DFT results

| Compound | Space group | Case | Theory | Remark | Result |
|---|---|---|---|---|---|
| V_O defect in amorphous Ga-Sn oxide, Ga/Sn = 1/1 | - | 12 sites able to capture electrons sampled, E$_F$ − E$_{CBM}$ = 0 | HISS | a learned potential made the glass; not checked against measurements | fraction of sites where charge state 0 has the lowest formation energy 67 %; fraction of sites where charge state +2 has the lowest formation energy 33 % |
| surface reaction TiBr$_4$* → TiBr$_3$* + Br* on aluminum-terminated Al$_3$Ti(110) precovered with 3.6 CH$_3$CH(CH$_2$)CH$_3$/nm² | - | A = 1.4 nm² | harmonic transition-state theory on optB88-vdW//rev-vdW-DF2 | the same calculation in rev-vdW-DF2 missed its lab check on clean surfaces' barriers; the layer rearranges into a higher form than its reference, and a lower one may exist; may be too fast, as any rise to the separated fragments isn't counted | log10 of the reactive sticking coefficient at 300 °C, neglecting site blocking by the layer -8.8 |
| amorphous In-Ga-Zn oxide (In:Ga:Zn = 1:1:4) | - | Ga atom (bonded to 4 O; 2.95 Å from the defect) at an O vacancy (charge +2; the missing O was bonded to 1 Ga and 3 Zn; nearest metals Ga at 1.8 Å, Zn at 2.0 Å, Zn at 2.3 Å, Zn at 2.5 Å and Ga at 2.9 Å) | DFT (r2SCAN) | such values missed their lab check; a learned potential made the glass | NQCC C_Q for Ga-71 22.6 MHz; EFG asymmetry parameter η 0.34 |
| beta-Ga2O3 | C2/m | Ge on Ga's site next to interstitial O, charge 0, spin 1/2, on the Ga site with 4 O at a mean 1.84 Å, about C1 symmetry, nucleus: Ga with 6 O at 1.94 to 2.10 Å, 2.9 Å from the atom with the most spin | PBEsol on HSE06 geometries | this charge is never the stable one | ⁶⁹Ga quadrupole coupling constant 11.8 MHz; site spin magnetisation (Voronoi-cell integration) -0.003 electrons |